Simulation summary

r²SCAN predicts that CsCl-type GdCd has a net moment of 3.91 μB per atom.